First-principles data

CoCdCr4O8 (space group F-43m) was studied in LDA+U (remark: not the ground state), where its maximum local spin moment equals 2.950 μB.